Computed values

## SiO2 on Si0.75Ge0.25(110) strained to Si, added F atom (bonded to 1 Si at 1.61 Å; 0.3 Å into the amorphous SiO2 from the interface) at a Si dangling bond (backed by two Si and one Ge) with added F (charge 0; 0.3 Å into the Si0.75Ge0.25 from the interface) in a stack
PBEsol ΔSCF on HSE06 geometries results
remark: atoms' shifts narrowly missed their lab check; one small model of the interface
F 1s BE referenced to the Si₀.₇₅Ge₀.₂₅ VBM (calibrated to a single experimental peak): 685.25 eV

## the gas-phase dissociative electron attachment e⁻ + Cu(acac)(py) → Cu(py)⁻ (as loosely held pieces) + acac, acac: acetylacetonato, py: pyridine
r²SCAN-D4//ωB97X-D3(BJ) results
remark: not checked against measurements
thermodynamic threshold (T = 0 K): 3.41 eV

## h-BN, nearest-neighbor Mg_{B}–C_{B} pair, at the measured lattice, charge +1, spin 1/2, about C1 symmetry, nucleus: N with 2 B at 1.42 to 1.43 Å and 1 Mg at 1.97 Å, with the most spin
r²SCAN on HSE06 geometries results
CQ(¹⁴N): 2.81 MHz
integrated spin magnetization in the atom's Voronoi volume: 0.521 electrons

## AlN, nearest-neighbor V_{N}–Mg_{Al} pair, charge -1, spin 1/2, about Cs symmetry, nucleus: Mg with 3 N at 2.03 to 2.07 Å, part of the defect, 3.0 Å from the atom with the most spin
r²SCAN on HSE06 geometries results
CQ(²⁵Mg): 9.97 MHz
integrated spin magnetization in the atom's Voronoi volume: 0.056 electrons

## amorphous oxide with a metal composition of In:Ga:Zn = 1:3:2, O atom (bonded to 1 In, 2 Ga and 1 Zn; 2.81 Å from the defect) at an O vacancy holding one H (charge -1; as H on metal; the missing O was bonded to 2 Ga and 1 Zn; nearest metals Ga at 1.6 Å, Zn at 1.7 Å, Ga at 1.9 Å, Ga at 2.9 Å and Zn at 3.4 Å)
DFT (r2SCAN) results
remark: such values missed their lab check; a learned potential made the glass; it may ionize in a larger cell; metals trap two of the electrons, and in HSE06 such forms are almost never as stable as charge +1
C_Q(¹⁷O): 1.69 MHz
quadrupolar asymmetry: 0.47

## the aqueous cleavage of the Si-N bond of Si(NH2)2F-N(SiH3)2 (a cluster model of silicon nitride) by H3PO4 with H3O⁺, 3 further explicit waters, etchant at 1 mol/L, its parts already together, associative path
ωB97M-V/SMD//B3LYP-D4 results
remark: this method missed its lab check; in ωB97M-V/SMD it lies below a neighboring minimum, so is no barrier from that side
Gibbs free energy of the fourth transition state (H transfer) relative to the separated reactants at 25 °C: -84.4 kJ/mol

## monoclinic ZrO2 (P21/c), C on O's site next to Si on Zr's site, charge -2, at a 4-fold site of O, C1 symmetry
PBEsol at r²SCAN's lattice results
remark: the structure may be metastable in r2SCAN
average distance between the defect Si atom and 3 neighboring O atoms: 1.697 Å
length of the defect's C-Si bond: 1.825 Å

## amorphous oxide with a metal composition of In:Ga:Zn = 2:3:1, O atom (of those within 4 Å) whose 1s level changes most at an O vacancy holding one H (charge -1; with two electrons trapped on metals)
LAK ΔSCF on r²SCAN geometries results
remark: not checked against measurements; a learned potential made the glass; without the cell's charged background, about 0.2 eV higher per unit of positive charge; some sites may ionize in a larger cell; some sites aren't minima in HSE06; some sites include a lasting rearrangement of the glass; most sites are probably less stable than at charge +1
mean core-level binding-energy shift ΔEB of O 1s (3 sites bonded to 1 In and 2 Ga, zero at the O average of the defect-free film): -0.39 eV
O 1s BE shift vs. the defect-free film's O mean (average of the 3 sites with 1 In, 1 Ga, and 1 Zn nearest neighbors): -0.37 eV

## Si₂₈B₆P₄O₇₅ model of BPSG with three B and two P for every 14 Si, reaction P-O + HCl → P-Cl + H-O of one molecule with one P-O bond, for cleavage of one typical 1.56 Å bond between the P under attack (bound to 4 O) and the departing O (bound to 1 P and 1 Si, bond angle 147°)
rev-vdW-DF2 on r²SCAN+rVV10 geometries results
remark: the same calculation in r2SCAN+rVV10 missed its lab check on reaction energies; the glass is a bond-switching model
E(product) − E(empty glass) − E(free molecule): 0.41 eV

## Ru (P6₃/mmc), ordered alloy with Ta substituting for 1 of 16 Ru atoms, modeled as electrically neutral Ru₁₅Ta in a P6̄m2 cell
DFT (r2SCAN) results
average cell edge a reduced to the host unit cell: 2.717 Å
mean c lattice constant per host cell: 4.298 Å

## β-Si₃N₄(101̄0) with surface group densities of 4.5 nm⁻² for NH₂ and 4.5 nm⁻² for NH, etch step (*N)3Si(NH2) + HCl(g) → (*N)2SiCl(NH2) + *NH (HCl breaking the Si-N back bond), cell area 1.32 nm²
HSE06-D3(BJ)//r²SCAN+rVV10 results
remark: the saddle covers only a later part of the step
calculated transition-state bandgap of the thin slab with surface states: 4.66 eV

## amorphous In-Ga-Zn oxide (In:Ga:Zn = 1:3:6), O atom (bonded to 1 In, 1 Ga and 2 Zn; to 1 In, 1 Ga and 1 Zn without the defect; 3.41 Å from the defect) at an O vacancy (charge 0; the missing O was bonded to 1 In, 1 Ga and 2 Zn; nearest metals In at 1.6 Å, Ga at 1.9 Å, Zn at 2.1 Å, Zn at 2.1 Å and Zn at 3.5 Å)
DFT (r2SCAN) results
remark: such values missed their lab check; a learned potential made the glass
C_Q(¹⁷O): 3.57 MHz
quadrupolar asymmetry: 0.55